a-InGaZnO (In:Ga:Zn = 1:1:2), O atom (bonded to 1 In and 3 Zn at 1.94 to 2.28 Å), sample 6, generated by quenching, no defect introduced by HSE06 on r2SCAN geometries (remark: such values missed their lab check; a learned potential made the glass) → ¹⁷O quadrupolar coupling constant C_Q -2.95 MHz
amorphous InGaZnO4 of low density (5.53 g/cm³), O atom (of a hydroxyl; neighbours Ga at 1.91 Å (which has 5 O), In at 2.18 Å (5 O); H at 0.973 Å; 0.97 Å from the defect) at interstitial H (charge -1; as a hydroxyl; nearest metals Ga at 2.4 Å, In at 2.8 Å, In at 2.8 Å, Ga at 2.9 Å and Zn at 2.9 Å) by r2SCAN (remark: such values missed their lab check; a learned potential made the glass; it may ionize in a larger cell; metals trap two of the electrons, and in HSE06 such forms are almost never as stable as charge +1; includes a lasting rearrangement of the glass) → ¹⁷O quadrupolar coupling constant C_Q -6.40 MHz, η (EFG) 0.55